Calculated properties

Within r2SCAN+rVV10, Y<sub>5</sub>C<sub>2</sub>Te<sub>3</sub> in P6<sub>3</sub>/mmc, no. 194 is found to have a computed band gap of 0.0 eV.
F-43m TiPtGe(110) on R-3m CuAlO2(01-12) was studied in r2SCAN+rVV10, where its work of separation per unit area equals 1.90 J/m^2, its minimum distance across the interface d<sub>min</sub> equals 1.96 angstrom and its interfacial dipole energy equals 0.271 eV.
Within r2SCAN+rVV10, TaC(100) deposited on HfB<sub>2</sub>(10-11), fit 3 is found to have a work of separation per unit area of 3.01 J/m^2, a minimum distance across the interface d<sub>min</sub> of 1.58 angstrom and a V<sub>CPD</sub> of -0.726 eV.
Within DFT (r2SCAN), Mg<sub>2</sub>TiIr<sub>2</sub> intermetallic in I4/mmm, no. 139 is found to have a mass per unit volume of 10.03 g/cm3, an energy relative to the most stable decomposition products of -16 meV atom⁻¹, a cohesive energy (E<sub>coh</sub>) of 5.18 eV/atom and a DOS at E<sub>F</sub> of 0.07 per eV per atom.